Computed values

Calculations on Cu2B2STe2Se in C2 with revTPSS (remark: doubtful: it includes the strain energy of another functional's geometry) yield a ΔH_f of 0.06 eV atom⁻¹.
Calculations on the Hf-Co-Zn compound Hf3Co4Zn in R-3m with HSE06 (remark: doubtful) yield a ΔH_f of -0.41 eV atom⁻¹.
With LDA, we obtain for Na2MnSnS4 in I-4 (remark: doubtful: it includes the strain energy of another functional's geometry) a ΔH_f of -0.75 eV atom⁻¹.
With HSE06, we obtain for Fe2Ag2SeTe3 in C2 (remark: not the ground state) a ΔH_f of -0.15 eV atom⁻¹.
With PBEsol, we obtain for In2Au4SbBi in Fmmm a ΔH_f of -0.08 eV atom⁻¹.
With mBEEF, we obtain for tantalum niobium phosphide (TaNb2P3) in I41md a ΔH_f of -0.95 eV atom⁻¹.
Calculations on RuCo2GeSi2 in P4mm with r2SCAN yield a ΔH_f of -0.27 eV atom⁻¹.
Calculations on manganese tin nitride (MnSnN2) in I-42d with PET-OMat-S (machine-learned potential) (remark: not the ground state) yield a ΔH_f of 0.06 eV atom⁻¹.
Calculations on tin arsenide (SnAs3) in Pmm2 with PBEsol+D3(BJ) yield a ΔH_f of -0.03 eV atom⁻¹.
With optB88-vdW, we obtain for magnesium tin selenide (MgSnSe2) in P-3m1 a ΔH_f of -0.90 eV atom⁻¹.
Calculations on strontium magnesium zirconium nitride (SrMg2Zr3N6) in C2/m with PET-OMAD-S (machine-learned potential) yield a ΔH_f of -1.44 eV atom⁻¹.
Calculations on the Mg-Hf-Cu-Zn compound MgHfCuZn in F-43m with SCAN yield a ΔH_f of -0.23 eV atom⁻¹.
With r2SCAN, we obtain for Be5STe4 in R3m a ΔH_f of -0.55 eV atom⁻¹.
Calculations on post-perovskite PtCaO3 with r2SCAN yield a ΔH_f of -1.81 eV atom⁻¹.
Calculations on the Zr-Rh-Pd-Pt compound ZrRhPdPt in Pmmm with LDA (remark: doubtful: it includes the strain energy of another functional's geometry) yield a ΔH_f of -0.89 eV atom⁻¹.
With SevenNet-0 (machine-learned potential), we obtain for Mo2TiS5Se in P3m1 (remark: doubtful: it includes the strain energy of another functional's geometry) a ΔH_f of -0.96 eV atom⁻¹.
With SG4, we obtain for Mo3Ti3C4N2 in P4mm a ΔH_f of -0.69 eV atom⁻¹.
Calculations on hafnium niobium carbide (Hf3NbC4) in Pm-3m with HSE06 yield a ΔH_f of -0.98 eV atom⁻¹.
Calculations on magnesium strontium oxide (Mg3SrO4) in Cmmm with PBEsol yield a ΔH_f of -2.62 eV atom⁻¹.
With PBEsol, we obtain for GaTaO4 in Cmmm a ΔH_f of -2.47 eV atom⁻¹.
With HSE06, we obtain for indium iron chloride (InFeCl6) in P-1 a ΔH_f of -1.07 eV atom⁻¹.
With PET-OMat-S (machine-learned potential), we obtain for rubidium indium hydride (Rb3InH6) in Fm-3m a ΔH_f of -0.07 eV atom⁻¹.
Calculations on Nb3MoRu2 in P4/mmm with BLYP+SOC (remark: doubtful: it includes the strain energy of another functional's geometry) yield a ΔH_f of -0.17 eV atom⁻¹.
With optPBE-vdW, we obtain for the Hf-V-Ta-Nb compound HfVTa4Nb4 in P-1 a ΔH_f of 0.04 eV atom⁻¹.
Calculations on Ti2MoAu in P4/mmm with TPSS yield a ΔH_f of -0.35 eV atom⁻¹.
With PET-MAD-S 1.6 (machine-learned potential), we obtain for strontium magnesium gallium germanide (SrMgGaGe2) in I-4m2 a ΔH_f of -0.46 eV atom⁻¹.
With PET-OMat-S (machine-learned potential), we obtain for the V-W-Os compound V4WOs in Cmmm a ΔH_f of -0.26 eV atom⁻¹.
With r2SCAN, we obtain for Si2STe3 in Cm (remark: doubtful: it includes the strain energy of another functional's geometry) a ΔH_f of -0.22 eV atom⁻¹.
Calculations on the Ti-Ta-Mo compound TiTa2Mo5 in I4/mmm with WC (remark: doubtful: it includes the strain energy of another functional's geometry) yield a ΔH_f of -0.14 eV atom⁻¹.
With LDA, we obtain for AgRbSb2S4 in C2 (remark: doubtful: it includes the strain energy of another functional's geometry) a ΔH_f of -0.43 eV atom⁻¹.
Measurements on Au2Al (γ) find a formation enthalpy of -104.7 kJ/mol. With HSE06, we obtain for Au2Al in P-62m a ΔH_f of -0.28 eV atom⁻¹.
With r2SCAN, we obtain for barium strontium magnesium arsenide (Ba3SrMg2As4) in Cm a ΔH_f of -1.28 eV atom⁻¹.